[GGA-PBEsol] BeK2O2 (P2_1/c), Cl atom occupying an O lattice site (Cl_O) (next to 1 Be), 1 of 16 replaced: lattice constant a = 7.207 Å, lattice constant b = 5.890 Å, lattice constant c = 10.52 Å, mean distance from the doped site to its nearest neighbour = 2.046 Å, change in volume per atom = 8.987 %
[HSE] ZrSnO3 (R-3): calculated smallest direct gap = 3.788 eV, hole mass (harmonic mean over directions) = 0.532 m_e
[GGA-PBEsol] AcAt3 (P6_3/m): volume = 44 Å³/atom
[HSE] In4Ga4As3Sb5 (Pmm2), Se substituting for Sb (site 2 of 5), 1 in 10: calculated gap between filled and empty levels = 0.000 eV
[rev-vdW-DF2] hafnium ditelluride (P-3m1), Ta atom occupying a Hf lattice site (Ta_Hf), 25% Ta-doped, under -2.4% (0001) epitaxial strain: density of states within about 0.4 eV of the Fermi level = 0.394 states/eV per atom
[r²SCAN] MoInF6 (R-3), Nb substituting for Mo, 1 in 4 (remark: doubtful: two programs disagree under PBEsol): net spin moment of the cell = 11 μB
[HSE] TaGa2SbO8 (Cmmm), Sn atom occupying a Ga lattice site (Sn_Ga), 1 of 8 replaced: calculated widest gap near the Fermi level = 3.194 eV, calculated gap between filled and empty levels = 0.000 eV
[TM] Ca4H7F (P-43m): onset of strong absorption (10 per μm) = 3.786 eV, reflectance at 589 nm = 11.26 %, refractive index at 589 nm = 2.006, extinction coefficient at 589 nm = 0.075, refractive index at 193 nm = 1.689, extinction coefficient at 193 nm = 0.771